Task: estimate the GGA-PBEsol result for a neutral Ni vacancy (6-fold site) in CuCo3Ni2S8 [R3m] (28-atom cell).
Answer: DOS within ~0.4 eV of EF 0.567 states/eV per atom